{"formula": "La4Pt2Cu5Ag", "sg": "Fmm2", "xc": "HSE06", "formation energy [eV per atom]": -0.53}
{"formula": "Ti₃Co", "sg": "#194", "xc": "PET-OMat-S (machine-learned potential)", "formation energy [eV per atom]": -0.03}
{"formula": "SnMoS3Te", "sg": "P3m1", "xc": "r2SCAN+D3(BJ)", "formation energy [eV per atom]": -0.47}
{"formula": "La₂CuNi₂", "sg": "#71", "xc": "PET-OMat-S (machine-learned potential)", "formation energy [eV per atom]": -0.29}
{"formula": "MgGa₂HfO₆", "sg": "#146", "xc": "WC", "formation energy [eV per atom]": -2.60}
{"formula": "Pb₃ZnSn₂Te₆", "sg": "#38", "xc": "HSE06", "formation energy [eV per atom]": -0.34}
{"formula": "ordered YHf₀.₅Zr₀.₅NO₂", "sg": "#5", "xc": "MACE-MPA-0+D3(BJ) (machine-learned potential)", "formation energy [eV per atom]": -2.95}
{"formula": "K₃ScNb₂O₈", "sg": "#164", "xc": "MACE-MPA-0 (machine-learned potential)", "formation energy [eV per atom]": -2.70}
{"formula": "Cd₂MgZn₃Se₆", "sg": "#1", "xc": "r²SCAN", "formation energy [eV per atom]": -0.91}
{"formula": "ordered Y₂As₀.₅Sb₀.₅Bi", "sg": "#10", "xc": "PBEsol", "formation energy [eV per atom]": -1.16}
{"formula": "Sn₂SO₂", "sg": "#8", "xc": "r2SCAN+rVV10", "formation energy [eV per atom]": -1.21}
{"formula": "VWRhPd", "sg": "#47", "xc": "LDA", "formation energy [eV per atom]": -0.19}
{"formula": "ZrMn₂Co₂Cu", "sg": "#44", "xc": "SevenNet-l3i5 (machine-learned potential)", "remark": "not the ground state", "formation energy [eV per atom]": -0.07}
{"formula": "Mg₄S₃O₅", "sg": "#146", "xc": "BLYP", "formation energy [eV per atom]": -1.52}
{"formula": "LaSc₂Zn", "sg": "#99", "xc": "rev-vdW-DF2", "remark": "doubtful: it includes the strain energy of another functional's geometry", "formation energy [eV per atom]": -0.11}
{"formula": "ordered Mg₀.₆Zn₀.₄S", "sg": "#166", "xc": "LDA", "formation energy [eV per atom]": -1.27}
{"formula": "NbMoS3Se", "sg": "P3m1", "xc": "PBEsol", "remark": "doubtful: it includes the strain energy of another functional's geometry", "formation energy [eV per atom]": -0.98}
{"formula": "Bi2TaNbO8", "sg": "P2", "xc": "SevenNet-0+D3(BJ) (machine-learned potential)", "formation energy [eV per atom]": -2.22}
{"formula": "CaMg₂NP", "sg": "#123", "xc": "r2SCAN+D3(BJ)", "formation energy [eV per atom]": -1.01}
{"formula": "YSc₂In₃", "sg": "#123", "xc": "TM", "remark": "doubtful: it includes the strain energy of another functional's geometry", "formation energy [eV per atom]": -0.51}
{"formula": "YAgSe₂", "sg": "#25", "xc": "rSCAN", "remark": "doubtful: it includes the strain energy of another functional's geometry", "formation energy [eV per atom]": -1.33}
{"formula": "W2Nb4C5Si", "sg": "P3m1", "xc": "r²SCAN", "formation energy [eV per atom]": -0.23}
{"formula": "tetragonal LaSeF", "xc": "SCAN+rVV10", "formation energy [eV per atom]": -3.37}
{"formula": "NbRh₂Zn", "sg": "#139", "xc": "revTPSS", "formation energy [eV per atom]": -0.51}
{"formula": "In₂H₂O₂SeS", "sg": "#6", "xc": "MACE-MPA-0 (machine-learned potential)", "formation energy [eV per atom]": -1.05}
{"formula": "ordered ZnS₀.₂Se₀.₄Te₀.₄", "sg": "#160", "xc": "r²SCAN", "formation energy [eV per atom]": -0.40}
{"formula": "CsClF₂", "sg": "#58", "xc": "PET-MAD-S 1.6 (machine-learned potential)", "formation energy [eV per atom]": -1.83}
{"formula": "PbSnTe₂", "sg": "#166", "xc": "LDA+SOC", "formation energy [eV per atom]": -0.28}
{"formula": "In3GaO6", "sg": "R3", "xc": "r2SCAN+rVV10", "formation energy [eV per atom]": -1.94}
{"formula": "Cs₂AcLaSe₂S₂", "sg": "#10", "xc": "PBEsol", "formation energy [eV per atom]": -1.84}
{"formula": "CdHg4S2Se3", "sg": "R3m", "xc": "PET-OMAD-S (machine-learned potential)", "formation energy [eV per atom]": -0.27}
{"formula": "Fr₂Se₃", "sg": "#36", "xc": "PET-MAD-S 1.6+D3(BJ) (machine-learned potential)", "formation energy [eV per atom]": -0.94}